[r2SCAN+rVV10] orthorhombic TlCoPaSe₃ (space group Cmcm, orthorhombic): average Tl Bader charge = 0.61 e, average Co Bader charge = 0.35 e, average Pa Bader charge = 1.96 e, average Se Bader charge = -0.97 e
[DFT-r2SCAN] tetragonal Ca₂Ni₇InP₃ (space group I4̄m2, tetragonal): electronic DOS at the Fermi energy = 0.53 per eV per atom
[r2SCAN shifted to the HSE06 gap + spin-orbit coupling] trigonal CaBiInCl₆ (space group P3̄1c, trigonal): n⊥c (λ = 589 nm) = 2.12, refractive index nc at 589 nm = 2.11
[DFT-r2SCAN] monoclinic Tb₄Co₂C₃ (space group P2/m, monoclinic): elastic stiffness constant C46 = 2.9 GPa
[r2SCAN+rVV10] monoclinic C₈H₁₈Si₂ (space group P2₁/c, monoclinic): average Si Bader charge = 2.96 e, average C Bader charge = -0.80 e, average H Bader charge = 0.03 e
[DFT-r2SCAN] FePd4Au (space group Pmmm): shear elastic modulus = 41.7 GPa, E = 116 GPa, ν = 0.39, ρ = 12.5 g/cm3, K = 177 GPa, universal anisotropy index A^U = 2.6
[DFT-r2SCAN] Y3Mg3IrPd2 (space group P-62m): plasma frequency ωp = 3.03 eV, root mean square (RMS) electron velocity on the Fermi surface = 3.61 ×10⁵ m/s, λ × ρ0 = 20.8 ×10⁻¹⁶ Ω m², lowest Drude plasma frequency = 2.52 eV, largest principal plasma frequency = 3.86 eV, product of resistivity and electron mean free path along the most favourable axis = 11.7 ×10⁻¹⁶ Ω m²
[DFT-r2SCAN] TiVMo3 (space group Cmcm): shear elastic modulus = 53.1 GPa, E = 147 GPa, ν = 0.39, ρ = 8.50 g/cm3, K = 217 GPa, universal anisotropy index A^U = 2.2